Simulation summary

Experimentally, SnS (orthorhombic, Pnma) at ambient pressure has a smallest direct gap of 1.3 eV (bulk).
Q: What does DFT-HSE06 give for SnS (Cmc2_1) (pressurized to 1 GPa)?
A: The calculated minimum vertical band gap is 1.397 eV.